With HSE06 hybrid DFT, we obtain for the (01-12) quartz-type AlAsO4 surface (outermost layer O, subsurface O, from the bulk band edges) an EA of 3.12 eV.
Calculations on the (102) m-LaVO4 surface (outermost layer 2 O (out of LaVO4), subsurface LaVO2 (out of LaVO4) and LaVO4, from the bulk band edges) with r2SCAN meta-GGA yield an EA of 3.76 eV.
Calculations on the (10-10) Sr3Ga3Ge2NbO14 surface (P321, #150) (outermost layer O, subsurface Sr, from the bulk band edges) with HSE06 hybrid DFT yield an EA of 2.98 eV.
With HSE06 hybrid DFT, we obtain for the (001) surface plane of tantalum cobalt aluminum antimonide Ta2Co2AlSb (I-42d, #122) (outermost layer a half-occupied layer of Co, subsurface Ta2AlSb, from the bulk band edges) an EA of 3.00 eV.
With r2SCAN+U, we obtain for the (10-4) surface of V(CO3)2 (P21/c) (ending in O over O and O, from the bulk band edges) an EA of 6.94 eV.
Calculations on the (100) surface plane of lithium tantalum oxide Li3TaO4 (P2/c, #13) (outermost layer a half-occupied layer of Li, subsurface 2 O, from the bulk band edges) with HSE06 hybrid DFT yield an EA of 0.53 eV.
With HSE06 hybrid DFT, we obtain for the (10-11) surface plane of sodium holmium selenide NaHoSe2 (R-3m, #166) (outermost layer a half-occupied layer of Na, subsurface Se, from the bulk band edges) (remark: 4f levels left out) an EA of 2.80 eV.
Calculations on the (011) surface plane of strontium gallium tungsten oxide Sr2GaWO6 (P2_1/c, #14) (outermost layer a half-occupied layer of Ga, subsurface SrO2, from the bulk band edges) with HSE06 hybrid DFT yield an EA of 2.33 eV.
With r2SCAN+U, we obtain for the (001) surface plane of rubidium sodium cobalt fluoride Rb2NaCoF6 (Immm, #71) (outermost layer NaCoF4, subsurface F, from the bulk band edges) an EA of 5.21 eV.
With HSE06 hybrid DFT, we obtain for the (001) C5H4N2O5Pb surface (P2_1/c, #14) (outermost layer H (out of PbH2O), subsurface H (out of PbH2O), O (out of CO2N), H (out of CHON), CON (out of CHON), C3O, CON (out of CO2N), H, PbHO (out of PbH2O), PbHO (out of PbH2O) and H, from the bulk band edges) an EA of 2.45 eV.
With HSE06 hybrid DFT, we obtain for the (0001) surface plane of mercury arsenide HgAs2 (P-3m1, #164) (outermost layer As, subsurface As, from the bulk band edges) an EA of 4.37 eV.
Calculations on the (001) surface plane of magnesium vanadium nitride Mg4VN4 (P-1, #2) (outermost layer a half-occupied layer of Mg, subsurface N, from the bulk band edges) with r2SCAN meta-GGA yield an EA of 3.05 eV.